Computed values

We ran DFT (PBEsol) on a RbKSb2S4(100) slab (C2) (11.4 Å thin film) and found that its E_surf is 0.24 J/m^2.

When Sr2ZnAsSb (Cmc21) is calculated with r2SCAN meta-GGA, the average electron effective mass is 0.56 m_e.

When Ba2Lu2O5 (P4/mmm) is calculated with TM, the computed widest band gap in the vicinity of the Fermi level is 1.761 eV and the computed energy gap between occupied and unoccupied states is 1.761 eV.

When a RbAu2PSe4(100) slab (I222) (12.8 Å thin film) is calculated with r2SCAN+D3(BJ)-ATM, the E_surf is 0.35 J/m^2.

When Ti2WGa2 (P4/mbm) is calculated with TPSS (remark: doubtful: it includes the strain energy of another functional's geometry), the formation energy per atom is -0.34 eV per atom.

When the (100) surface of ZnP2 (Pna21) (18.4 Å film) is calculated with PBEsol+D3(BJ), the VBM depth below vacuum is 5.02 eV.

When Y2Cr2C3 (C2/m) is calculated with DFT (PBEsol), the electronic density of states near the Fermi level (within about 0.4 eV) is 0.606 states/eV per atom.

When V2OF4 (C2/c) is calculated with HISS (remark: doubtful), the hole effective mass (harmonic mean over directions) is 4.955 m_e.

We ran HSEsol on a (0001) film of Mn2Ga2Si (~10 Å thick, indexed on the ordered crystal's axes, outermost Ga replaced by Pb) and found that its electronic density of states near the Fermi level (within about 0.2 eV) is 0.335 states/eV per atom, its spin polarization near EF is -28.44 % and its max. atomic spin moment ms is 3.607 μ_B.

When Te_I (site 2 of 3) in SnI2 (C2/m) (substitution level 1/18) is calculated with HSE06 hybrid DFT, the computed widest band gap in the vicinity of the Fermi level is 1.303 eV, the computed energy gap between occupied and unoccupied states is 0.000 eV, the total magnetic moment per cell is 1 μ_B and the max. atomic spin moment ms is 0.384 μ_B. Experiment gives undoped SnI2 (C2/m) a band gap of 2.4 eV.

We ran DFT (PBEsol) on V_F⁰ in RbLiSiF6 (P312) (27-atom supercell) and found that its total magnetic moment per cell is 1 μ_B and its max. atomic spin moment ms is 0.128 μ_B.

When CdHg4S5 (I-4) is calculated with DFT (PBEsol), the volume per atom is 25.4 Å³/atom.